DFT-PBEsol predicts that the (100) surface of Ti4CuAu3 (Pmm2) has a surface energy of 1.9 J/m2.
r2SCAN+rVV10 predicts that Al7Cr3Te14 (P-3) has an exfoliation energy of 15.1 meV/Å².